First-principles data

Sn₂SSe₃ in Pc, No. 7 / PET-OMat-S+D3(BJ) (machine-learned potential) / min. optical phonon freq. at Γ (imag. as negative): 59.78 cm^-1
Fe2RhCo in P4/mmm / DFT (PBEsol) / min. optical phonon freq. at Γ (imag. as negative): 164.9 cm^-1